Computed values

bare AlN(10-10) surface, band of the C-H stretch of CH3 bonded to N (the 2nd highest in wavenumber of 6 such; 2 modes per cell) at the reacting site after the step Hf(NMe2)4 → Hf(NMe2)3* + NMe2*, supercell cross-section 0.9 nm² by DFT (PBEsol) (remark: not checked against measurements; the product may have lower forms) → infrared intensity (per cell, field normal to the surface) 0.5 km/mol
(110) face of GaAs whose topmost Ga atoms each carry one OH and whose topmost As atoms each carry one H, band of the rock of CH3 bonded to Si (mixed with the antisymmetric Si-C stretch of CH3 bonded to Si; the 2nd highest in wavenumber of 3 such; 2 modes per cell) at the reacting site after the step O-H* + SiMe3(NMe2) → O-SiMe3* + HNMe2, supercell cross-section 1.4 nm² by r²SCAN+rVV10 (remark: not checked against measurements; the product may have lower forms) → infrared intensity (per cell, field normal to the surface) 0.0 km/mol
hydroxylated (101) face of α-cristobalite SiO<sub>2</sub> with 4.9 OH nm⁻² present as single silanols, band of the umbrella of CH3 bonded to Si (3 modes per cell) at the reacting site before the step O-SiMe3* + ZrCp(NMe2)3 → O-Zr(C5H5)(NMe2)2* + SiMe3(NMe2) (earlier: SiMe3(NMe2) binds at O-H and loses NMe2 as HNMe2), supercell cross-section 1.6 nm² by DFT (PBEsol) (remark: not checked against measurements) → infrared intensity (per cell, field normal to the surface) 21 km/mol
Ir(111) with 0.25 ML of O in fcc hollows, (2×2), band of the bend of CH bonded to two C and Ru (mixed with the C-C stretch of CH bonded to two C and Ru; the 2nd highest in wavenumber of 6 such; one mode per cell) at the reacting site after the step Ru(EtCp)2 → C14H17Ru* + H* (Ru(EtCp)2 dissociates at a C-H bond of an ethyl's CH3), supercell cross-section 1.0 nm² by DFT (PBEsol) (remark: not checked against measurements; the product may have lower forms) → infrared intensity (per cell, field normal to the surface) 0.3 km/mol
H/Si(110) (H-capped everywhere but the reacting site), band of the Si-H stretch of SiH bonded to three Si (4 modes per cell) beside the reacting site before the step BCl3(g) → BCl2* + Cl* (at two bonded surface atoms (bare Si and bare Si)), supercell cross-section 1.3 nm² by rev-vdW-DF2 (remark: not checked against measurements) → infrared intensity (per cell, field normal to the surface) 37 km/mol
pristine Mo(110), band of the rock of CH3 bonded to Al and Mo (the lower in wavenumber of 2 such; one mode per cell) at the reacting site after the step AlHMe2 → AlMe2* + H*, supercell cross-section 1.1 nm² by rev-vdW-DF2 (remark: not checked against measurements; the product may have lower forms) → infrared intensity (per cell, field normal to the surface) 1.2 km/mol
monoclinic HfO<sub>2</sub>(001) surface after amination, with 3.8 bridging NH<sub>2</sub> per nm² and 3.8 bridging OH per nm², band of the antisymmetric N-H stretch of weakly hydrogen-bonded NH2 bonded to two Hf (one mode per cell) at the reacting site after the step N-H* + MoO2Cl2 → N-MoO2Cl* + HCl, supercell cross-section 1.1 nm² by DFT (PBEsol) (remark: not checked against measurements; the product may have lower forms) → infrared intensity (per cell, field normal to the surface) 1.3 km/mol
a-InGaZnO<sub>4</sub> surface at a coverage of 6.9 OH/nm², band of the symmetric Al-C stretch of CH3 bonded to Al (mixed with the rock of CH3 bonded to Al; one mode per cell) at the reacting site after the step O-H* + AlMe3 → O-AlMe2* + CH4, supercell cross-section 1.2 nm² by DFT (PBEsol) (remark: not checked against measurements; one small patch, and a learned potential made the glass; the product may have lower forms) → infrared intensity (per cell, field normal to the surface) 0.1 km/mol
β-Si<sub>3</sub>N<sub>4</sub>(0001) with surface densities of 6.0 nm⁻² for NH<sub>2</sub> and 6.0 nm⁻² for NH, band of the antisymmetric deformation of CH3 bonded to C (mixed with the antisymmetric deformation of CH3 bonded to N; 12 modes per cell) at the reacting site after the step N-H* + Mo(NtBu)2(NMe2)2 → N-Mo(NtBu)2(NMe2)* + HNMe2, supercell cross-section 1.5 nm² by r²SCAN+rVV10 (remark: not checked against measurements; the product may have lower forms) → infrared intensity (per cell, field normal to the surface) 7.6 km/mol
Ge(100)-(2×1) surface made up of H–Ge–Ge–SH dimers with all SH groups on one side of the row, band of the S-H stretch of SH bonded to Ge (one mode per cell) at the reacting site before the step S-H* + HfCl4 → S-HfCl3* + HCl, supercell cross-section 1.3 nm² by DFT (PBEsol) (remark: not checked against measurements) → infrared intensity (per cell, field normal to the surface) 0.0 km/mol
pristine Ru(0001), band of the antisymmetric C-H stretch of CH3 bonded to N (the highest in wavenumber of 3 such; 2 modes per cell) at the reacting site after the step Ta(NMe2)5 → Ta(NMe2)4* + NMe2*, supercell cross-section 1.0 nm² by DFT (PBEsol) (remark: not checked against measurements; another conformer than in r2SCAN+rVV10; the product may have lower forms) → infrared intensity (per cell, field normal to the surface) 0.6 km/mol
2×1 reconstruction of clean Si<sub>0.25</sub>Ge<sub>0.75</sub>(001), band of the wag of BH2 bonded to Si (one mode per cell) at the reacting site after the step BH3(g) → BH2* + H* (at the two atoms of one dimer (bare Si and bare Si)), supercell cross-section 2.5 nm² by r²SCAN+rVV10 (remark: not checked against measurements; the product may have lower forms) → infrared intensity (per cell, field normal to the surface) 6.0 km/mol
hydroxylated α-Al<sub>2</sub>O<sub>3</sub>(0001) slab bearing 15.3 bridging OH per square nanometer of surface, band of the O-H stretch of hydrogen-bonded OH bonded to two Al (the lower in wavenumber of 2 such; one mode per cell) at the reacting site after the step O-SiMe3* + AlMe3 → O-AlMe2* + SiMe4 (earlier: SiMe3(NMe2) binds at O-H and loses NMe2 as HNMe2), supercell cross-section 1.4 nm² by DFT (PBEsol) (remark: not checked against measurements; the product may have lower forms; rough, from few k-points) → infrared intensity (per cell, summed over both in-plane directions) 130 km/mol
hydroxylated monoclinic ZrO<sub>2</sub>(001) slab carrying 7.5 bridging OH groups per square nanometer, band of the O-H stretch of weakly hydrogen-bonded OH bonded to two Zr (one mode per cell) at the reacting site after the step O-H* + MoO2Cl2 → O-MoO2Cl* + HCl, supercell cross-section 1.1 nm² by DFT (PBEsol) (remark: not checked against measurements; the product may have lower forms; rough, from few k-points) → infrared intensity (per cell, summed over both in-plane directions) 360 km/mol
pristine W(110), band of the Mo-F stretch of F bonded to Mo and W (mixed with the W-F stretch of F bonded to Mo and W; 2 modes per cell) at the reacting site after the step MoF6 → MoF5* + F*, supercell cross-section 1.1 nm² by rev-vdW-DF2 (remark: not checked against measurements; the product may have lower forms) → infrared intensity (per cell, field normal to the surface) 5.0 km/mol
GaN(10-10), with one OH on each top Ga and one H on each top N, band of the symmetric Ga-N stretch of NH bonded to three Ga (7 modes per cell), 1.0 nm² cell by DFT (PBEsol) (remark: not checked against measurements; less sure, as it couples to atoms that were held) → infrared intensity (per cell, field normal to the surface) 29 km/mol